DFT results

Formula; Method; Remark; Reaction enthalpy ΔrH at T = 298 K [kJ mol⁻¹]
gas-phase reaction WI3 → WI2 + I; ωB97M-V//PBE0-D3(BJ); not checked against measurements; 277.6